- ferroelectric orthorhombic hafnium(IV) oxide, Sr atom occupying a Hf lattice site adjacent to a Sr atom occupying a Hf lattice site, charge -1, spin 1/2, about C1 symmetry, nucleus: O with 1 O at 2.06 Å, 2 Hf at 2.09 to 2.10 Å and 1 Sr at 2.33 Å, with the most spin: PBEsol on HSE06 geometries (remark: the electron may be partly the host's own) ¹⁷O isotropic hyperfine coupling constant -37.9 MHz, electron–nuclear dipolar coupling constant T for ¹⁷O (A∥ = A_iso + 2T) -80.5 MHz, ¹⁷O quadrupole coupling constant -7.66 MHz, net spin within the atom's Voronoi cell 0.508 electrons
- H interstitial near the o-Hf0.5Zr0.5O2(100)/a-SiO2 interface, 6.4 Å into the amorphous SiO2 from interface 1, bonded to 1 O at charge +1, bonded to 1 Si at charge -1: hybrid DFT (HSE06) (remark: one site in one model; its depth differs with its charge; this method missed its lab check) trap energy above the o-Hf0.5Zr0.5O2 valence band maximum, +1/-1 transition 4.28 eV, (+1/-1) transition level below the conduction band minimum of orthorhombic Hf0.5Zr0.5O2 1.28 eV, (+1/-1) charge transition level above the a-SiO2 VBM 4.70 eV, E_C − E_t (+1/-1, a-SiO2) 2.77 eV
- SiH3SiH2* on Si-terminated TaSi2(10-12) precovered by CH3* at 7.9 nm⁻², 1.53 nm² cell: RPBE//rev-vdW-DF2 (remark: the same calculation in rev-vdW-DF2 missed its lab check on clean surfaces; the surface itself rearranges; the layer rearranges into a higher form than its reference, and a lower one may exist; an adsorbed state may be short-lived; the layer has a lower arrangement that the search missed) formation energy relative to SiH4(g) and H2(g) 0.68 eV
- 4H-SiC (P63mc) with a substitutional Ti concentration of 1.3×10²¹/cm³ (2.78% of C lattice sites), periodic array of neutral dopants, site beside 4 Si (quasi-cubic), at the undoped r2SCAN lattice, site symmetry m, no spin-orbit coupling: LAK on r2SCAN geometries (remark: not checked against measurements) mean energy E_d − E_v of the Ti-derived d level within the conduction band 3.45 eV, onset of the Ti d band within the conduction band, measured from the valence band top 3.04 eV, maximum energy of the Ti d band within the conduction band (VBM = 0) 5.51 eV, occupied fraction of the conduction-band titanium d level 0.0 %, percentage titanium character of the resonant Ti d level in the conduction band 48 %
- the reaction SiH3CH3* → SiH2CH3* + H* on Co/Si-terminated CoSi(100) precovered with 2.6 acac per nm², 1.56 nm² cell, acac: acetylacetonate: rev-vdW-DF2 (remark: this method missed its lab check on clean surfaces' barriers; the top lies below the separated reactants or products) forward activation barrier from the adsorbed reactant 0.10 eV, transition-state energy relative to the separately adsorbed products -0.05 eV
- reaction 1/2 Co2(CO)8(g) + 4 N2O(g) → Co(s) + 4 CO2(g) + 4 N2(g): rev-vdW-DF2 (remark: this method missed its lab check, putting depositions too far uphill) ΔE_el for the reaction -10.66 eV, thermodynamic driving force as ΔG of reaction at 200 °C, each gas at 1 bar -12.98 eV, thermodynamic driving force as ΔG of reaction at 300 °C, each gas at 1 bar -13.43 eV, thermodynamic driving force as ΔG of reaction at 400 °C, each gas at 1 bar -13.89 eV
- reactant complex of the gas-phase ligand exchange Cu(iPr-amd) + BCl3 → CuCl + BCl2N(C(CH3)(NCH(CH3)2))(CH(CH3)2), singlet; iPr-amd: N,N'-diisopropylacetamidinate: ωB97M-V//ωB97X-D3(BJ) (remark: not checked against measurements) relative enthalpy ΔH at 298 K (isolated reactants taken as zero) -90.7 kJ mol⁻¹
- Sb atom occupying an Ti site in amorphous TiN, mean over sites: RPBE on r2SCAN geometries (remark: not checked against measurements; a learned potential made the glass; sites were chosen for an easy hop of the host's atom) E_m (hop into adjacent Ti vacancy) 0.39 eV
- Cu substituting for Si at the (111) twin boundary in MnP-type NiSi, 2.63 solute atoms per nm²: LAK + Landauer transport (remark: the same calculation in r2SCAN missed its lab check on pure metals' clean boundaries; the solute hardly binds there; the solute's site lies off the boundary plane; may not be converged) solute-induced increase in specific grain boundary resistance 0.070 fΩ m², specific resistance (resistance × area) 1.69 fΩ m², electron reflection coefficient R (mean) 50.7 %, Landauer conductance per unit area 0.2995 ×10¹⁵ S/m²
- Mo30Si45C25 in the amorphous state, melt-quenched: DFT (PBEsol) (remark: some light atoms bonded to each other; a learned potential made the glass) density 5.70 g/cc
- RhH(CO)4 adsorbed on Rh(111) with a precoverage of 6.0 CO nm⁻², 1.01 nm² cell: rev-vdW-DF2 (remark: a ligand is bound by another atom than usual; an adsorbed state may be short-lived; it may split as it lands) intra-adsorbate Rh–H bond length 1.80 Å
- the reaction Al(C2H5)2Br* → Al(C2H5)Br* + C2H5* on Al-terminated D023-ZrAl3(110): harmonic transition-state theory on rev-vdW-DF2 (remark: this method missed its lab check on barriers; no saddle, as the path falls straight to the products) decadic logarithm of the forward rate coefficient in s⁻¹ at 200 °C 11.9, decadic logarithm of the forward rate coefficient in s⁻¹ at 300 °C 11.9, decadic logarithm of the forward rate coefficient in s⁻¹ at 400 °C 12.0, log10 of the reverse reaction rate per site in s⁻¹ at unit coverages and 300 °C 10.4, log10 of the fraction of gas-phase collisions with the surface that lead to reaction at 300 °C 0.0
- non-crystalline In–Ga–Zn oxide with [In]:[Ga]:[Zn] = 3:1:1, Ga atom (with a share of the trapped electrons; neighbours O at 1.86, 1.90 and 1.92 Å; nearest metal In at 2.66 Å; 1.82 Å from the defect) at an O vacancy (charge 0; the missing O was bonded to 2 In and 1 Ga; nearest metals In at 1.4 Å, Ga at 1.8 Å, In at 2.9 Å, In at 3.3 Å and Zn at 3.5 Å): HSE06 ΔSCF on r2SCAN geometries (remark: not checked against measurements; a learned potential made the glass; includes a lasting rearrangement of the glass) Ga 2p core-level binding energy shift relative to the Ga average in the defect-free film 0.03 eV
- bare (001)-oriented monoclinic ZrO2 surface, etch step *OH + *OH → *O + H2O(g) (H2O forming from OH and a neighbouring OH; once the site has reacted with 2 HCl), 1.07 nm² cell: rev-vdW-DF2//r2SCAN+rVV10 (remark: not checked against measurements; the product is barely a minimum; the surface is metastable, as it has a lower form) desorption energy of the gas-phase product 0.48 eV
- N substituting for O near the a-Al2O3/a-In3GaZn2O8 interface, 0.1 Å into the amorphous In3GaZn2O8 from interface 1, at a site bonded to 1 Al + 1 Ga + 1 In: hybrid DFT (HSE06) (remark: one site in one model; not converged with the cell's size; this method missed its lab check) effective correlation energy U (negative for negative-U behavior), charge state 0 0.08 eV
- α-Al2O3 (R-3c), La on Al's site next to interstitial O, charge +1, spin 1/2, about C1 symmetry: DD-PBE0 on HSE06 geometries total aluminum spin population 0.00 electrons, total lanthanum spin population 0.00 electrons, total oxygen spin population 1.00 electrons